Ru(0001)/a-SiO<sub>2</sub>/Ru(0001) (+1.1 O/nm²), mean line of the regular Si atoms 3 to 5.5 Å from the metal in the amorphous SiO2 in a stack
functional: PBEsol on r²SCAN geometries
remark: one small model of the interface; the frozen core made Si's shifts 12% too large in test molecules
std. dev. over atoms of the initial-state Si 2p BE shift: 0.17 eV

SiO<sub>2</sub> on Si<sub>0.5</sub>Ge<sub>0.5</sub>(001) biaxially strained to the Si lattice constant, mean line of the regular Si atoms inside the Si0.5Ge0.5 in a stack
functional: PBEsol on HSE06 geometries
remark: one small model of the interface; the alloy is an ordered stand-in; the frozen core made Si's shifts 12% too large in test molecules
std. dev. over atoms of the initial-state Si 2p BE shift: 0.07 eV

SiO<sub>2</sub>/Si(001) under 1.5% biaxial compressive strain, mean line of the regular Si atoms inside the Si in a stack
functional: PBEsol on HSE06 geometries
remark: one small model of the interface; the frozen core made Si's shifts 12% too large in test molecules
std. dev. over atoms of the initial-state Si 2p BE shift: 0.08 eV